According to r²SCAN, the (100) surface of CaZrV2O8 (I-4m2) (10.5 Å film) has a valence band maximum below the vacuum level of 7.67 eV.